Simulation summary

clean (100)-oriented palladium surface, recoil ejection of Pd from the surface, 5.426 eV of kinetic energy imparted along the outward normal to the outermost Pd, bound to the surface by 8 Pd–Pd bonds, 1.21 nm² supercell at 0 K, one MD run by r²SCAN molecular dynamics → restoring force on Pd at 16.84 fs 1.33 eV/Å, restoring force on Pd at 35.42 fs 1.59 eV/Å, restoring force on Pd at 52.36 fs 1.74 eV/Å, restoring force on Pd at 75.34 fs 1.70 eV/Å, restoring force on Pd at 102.78 fs 1.38 eV/Å, restoring force on Pd at 130.54 fs 1.01 eV/Å